| formula | symmetry | system | method | remark | net magnetic moment [μB/atom] |
|---|---|---|---|---|---|
| O'3-NaNiO2 | C2/m | (100) surface, 5.0 Å film | HSE03 | - | 0.25 |
| RuCo₂(0001) surface | No. 164 | t_film = 12.2 Å | PBEsol | not the ground state; doubtful | 0.98 |
| FeB-type MnB(001) surface | - | t_film = 4.1 Å | PBEsol | doubtful | 0.50 |
| CsCl-type PdMn | - | - | PBEsol | - | 2.20 |
| WMnCo₂P₂ | No. 31 | - | r2SCAN | - | 0.75 |
| PtNi₃(100) surface | No. 12 | t_film = 8.5 Å | LDA | - | 0.63 |
| fcc Co(001) surface | - | t_film = 19.1 Å | LDA | - | 1.59 |
| TaCo₂Cu(11-20) surface | No. 156 | t_film = 8.0 Å | PBE | - | 0.62 |
| olivine LiFeAsO₄ | No. 62 | - | PBE+U | not the ground state | 0.57 |
| L10 NiPd | P4/mmm | - | PBEsol | - | 0.53 |
| CoCuAl₂(110) surface | No. 123 | t_film = 8.1 Å | PBEsol | - | 0.06 |
| PbO-type FeTe | - | 2D form, 2-layer | LDA | - | 0.99 |
| B2 FeRh(110) surface | - | t_film = 6.4 Å | PBE | - | 2.13 |
| GdN | Fm-3m | (001) surface, 14.8 Å film | PBEsol | - | 3.50 |
| TiVCo₆N₂ | No. 225 | - | PBE | - | 0.74 |
| FeCl₂(100) surface | No. 136 | t_film = 14.9 Å | LDA | not the ground state | 1.33 |
| Co₂AgCu(010) surface | No. 8 | t_film = 7.7 Å | vdW-DF-cx | - | 0.82 |
| CoPd(11-20) surface | No. 187 | t_film = 6.6 Å | PBE | - | 1.11 |
| MnCoS₂(11-20) surface | No. 166 | t_film = 5.3 Å | PBE | - | 1.19 |
| rhombohedral CrCl₃ | No. 148 | 2D form, 2-layer | LDA | - | 0.75 |
| ReW3S6Se2 | P3m1 | - | LAK | - | 0.08 |
| MoFe₂B₄ | No. 71 | - | LDA | - | 0.20 |
| TiCrN₂ | No. 174 | - | PBEsol | - | 0.05 |
| L12 MnPt₃(111) surface | - | t_film = 6.8 Å | PBE | - | 1.16 |